Computed values

Calculations on DyNaSSe in R3m, #160 with r2SCAN yield an electronic density of states near the Fermi level (within about 0.2 eV) of 0.805 states/eV per atom, an average band velocity magnitude at EF of 0.529 10⁵ m/s, a near-EF spin polarization of -98.84 % and a largest on-site spin moment of 4.788 μB.